Formula & Symmetry & Case & Theory & Result & measured \\
\hline
LuMoO4I & C2/m & - & HSE & mass per unit volume 5.789 g cm⁻³; average distance from each atom to its closest neighbor 2.015 angstrom; cell parameter a 12.88 angstrom; unit-cell edge length b 5.625 angstrom; lattice constant c 7.426 angstrom; angle β between the conventional lattice vectors a and c 99.90 ° & - \\
Y2AgF8 & C2/m & - & r²SCAN & mass per unit volume 4.556 g cm⁻³; average distance from each atom to its closest neighbor 2.147 angstrom; cell parameter a 7.183 angstrom; unit-cell edge length b 10.87 angstrom; lattice constant c 4.166 angstrom; angle β between the conventional lattice vectors a and c 101.2 ° & - \\
InAl4P3N2 & R3m & - & r²SCAN & mass per unit volume 3.335 g cm⁻³; average distance from each atom to its closest neighbor 2.156 angstrom; cell parameter a 3.604 angstrom; lattice constant c 45.65 angstrom; average N-site bond length (4 nearest neighbors) 2.113 angstrom & - \\
WIr2Cu & I4/mmm & - & r²SCAN & mass per unit volume 18.78 g cm⁻³; average distance from each atom to its closest neighbor 2.675 angstrom; cell parameter a 3.913 angstrom; lattice constant c 7.298 angstrom; average Ir-site bond length (12 nearest neighbors) 2.706 angstrom & - \\
Cu3Pt & Pmm2 & - & r²SCAN & mass per unit volume 12.69 g cm⁻³; average distance from each atom to its closest neighbor 2.555 angstrom; cell parameter a 2.769 angstrom; unit-cell edge length b 4.214 angstrom; lattice constant c 4.327 angstrom; average Pt-site bond length (12 nearest neighbors) 2.622 angstrom & - \\
Fr2Na3I2Cl3 & Cm & - & GGA-PBEsol & mass per unit volume 4.081 g cm⁻³; average distance from each atom to its closest neighbor 2.935 angstrom; cell parameter a 16.05 angstrom; unit-cell edge length b 4.682 angstrom; lattice constant c 10.99 angstrom; angle β between the conventional lattice vectors a and c 120.5 ° & - \\
LuCo2Ge2 & I4/mmm & - & GGA-PBEsol & mass per unit volume 9.819 g cm⁻³; average distance from each atom to its closest neighbor 2.435 angstrom; cell parameter a 3.861 angstrom; lattice constant c 9.942 angstrom; average Lu-site bond length (22 nearest neighbors) 3.276 angstrom & - \\
BaCaZnSn & F-43m & - & r²SCAN & mass per unit volume 4.720 g cm⁻³; average distance from each atom to its closest neighbor 3.457 angstrom; cell parameter a 7.983 angstrom; average Sn-site bond length (8 nearest neighbors) 3.457 angstrom & - \\
Ba4SnSiO8 & Pm & - & r²SCAN & mass per unit volume 5.263 g cm⁻³; average distance from each atom to its closest neighbor 2.038 angstrom; cell parameter a 5.977 angstrom; unit-cell edge length b 6.123 angstrom; lattice constant c 7.579 angstrom; angle β between the conventional lattice vectors a and c 110.4 ° & - \\
VRu5 & Cmmm & - & GGA-PBEsol & mass per unit volume 11.55 g cm⁻³; average distance from each atom to its closest neighbor 2.642 angstrom; cell parameter a 3.749 angstrom; unit-cell edge length b 11.39 angstrom; lattice constant c 3.747 angstrom; average Ru-site bond length (12 nearest neighbors) 2.660 angstrom & - \\
OsAu5 & Cmmm & - & r²SCAN & mass per unit volume 19.24 g cm⁻³; average distance from each atom to its closest neighbor 2.797 angstrom; cell parameter a 4.236 angstrom; unit-cell edge length b 11.99 angstrom; lattice constant c 3.992 angstrom; average Au-site bond length (12 nearest neighbors) 2.886 angstrom & - \\
SnSi3O8 & Cmmm & - & r²SCAN & mass per unit volume 5.194 g cm⁻³; average distance from each atom to its closest neighbor 1.805 angstrom; cell parameter a 6.021 angstrom; unit-cell edge length b 6.212 angstrom; lattice constant c 5.657 angstrom; average Sn-site bond length (6 nearest neighbors) 2.003 angstrom & - \\
PbSnS3 & C2/m & - & HSE & mass per unit volume 5.379 g cm⁻³; average distance from each atom to its closest neighbor 2.565 angstrom; cell parameter a 11.81 angstrom; unit-cell edge length b 6.991 angstrom; lattice constant c 6.526 angstrom; angle β between the conventional lattice vectors a and c 104.6 ° & PbSnS3 (orthorhombic, Pnma): density = 6.01 g/cm³ (calculated from X-ray cell) \\
BeMg3SeTeS2 & Cm & - & r²SCAN & mass per unit volume 3.090 g cm⁻³; average distance from each atom to its closest neighbor 2.346 angstrom; cell parameter a 14.75 angstrom; unit-cell edge length b 4.085 angstrom; lattice constant c 7.044 angstrom; angle β between the conventional lattice vectors a and c 116.8 ° & - \\
Nb3Co4Cu & I4/mmm & - & r²SCAN & mass per unit volume 9.241 g cm⁻³; average distance from each atom to its closest neighbor 2.552 angstrom; cell parameter a 3.880 angstrom; lattice constant c 13.80 angstrom; average Co-site bond length (14 nearest neighbors) 2.761 angstrom & - \\
Ba2Cu3Ga & Pmm2 & - & r²SCAN & mass per unit volume 5.819 g cm⁻³; average distance from each atom to its closest neighbor 2.804 angstrom; cell parameter a 4.470 angstrom; unit-cell edge length b 4.519 angstrom; lattice constant c 7.559 angstrom; average Cu-site bond length (3 nearest neighbors) 2.558 angstrom & - \\
half-Heusler ZrRhSb & - & +1.5% biaxial strain in the (110) plane & r²SCAN & mass per unit volume 8.256 g cm⁻³; average distance from each atom to its closest neighbor 2.724 angstrom; shortest center-to-vertex distance in the Rh coordination polyhedron 2.721 angstrom; maximum first-shell bond length around rhodium 2.766 angstrom; strain perpendicular to the (110) plane -1.264 % & - \\
WTaC2 & Pmm2 & - & r²SCAN & mass per unit volume 14.77 g cm⁻³; average distance from each atom to its closest neighbor 2.213 angstrom; cell parameter a 2.852 angstrom; unit-cell edge length b 2.975 angstrom; lattice constant c 5.152 angstrom; average Ta-site bond length (6 nearest neighbors) 2.254 angstrom & - \\
NbW & Cmm2 & - & r²SCAN & mass per unit volume 13.68 g cm⁻³; average distance from each atom to its closest neighbor 2.759 angstrom; cell parameter a 3.212 angstrom; unit-cell edge length b 4.566 angstrom; lattice constant c 13.75 angstrom; average first-shell bond length around the Nb site 2.961 angstrom & - \\
lead(II,IV) oxide (Pb3O4) & P21/c & - & r2SCAN+rVV10 & mass per unit volume 8.889 g cm⁻³; average distance from each atom to its closest neighbor 2.178 angstrom; cell parameter a 8.412 angstrom; unit-cell edge length b 5.171 angstrom; lattice constant c 5.930 angstrom; angle β between the conventional lattice vectors a and c 96.79 ° & Pb3O4 (minium, P42/mbc): density = 9.1 g/cm³ (given as specific gravity) \\
GaIn4As4N & Imm2 & - & r²SCAN & mass per unit volume 5.759 g cm⁻³; average distance from each atom to its closest neighbor 2.413 angstrom; cell parameter a 4.077 angstrom; unit-cell edge length b 20.98 angstrom; lattice constant c 5.681 angstrom; average distance between N and its 4 nearest neighbours 2.229 angstrom & - \\
PInO3 & Cmc21 & - & r²SCAN & mass per unit volume 4.799 g cm⁻³; average distance from each atom to its closest neighbor 1.665 angstrom; cell parameter a 5.345 angstrom; unit-cell edge length b 7.407 angstrom; lattice constant c 6.775 angstrom; average P-site bond length (5 nearest neighbors) 2.069 angstrom & - \\
YTl2InCl6 & R3 & - & GGA-PBEsol & mass per unit volume 4.192 g cm⁻³; average distance from each atom to its closest neighbor 2.775 angstrom; cell parameter a 7.665 angstrom; average Y-site bond length (6 nearest neighbors) 2.629 angstrom & - \\
Cr4Pd & Fmmm & - & GGA-PBEsol & mass per unit volume 8.742 g cm⁻³; average distance from each atom to its closest neighbor 2.404 angstrom; cell parameter a 2.884 angstrom; unit-cell edge length b 4.108 angstrom; lattice constant c 20.17 angstrom; average Cr-site bond length (14 nearest neighbors) 2.644 angstrom & - \\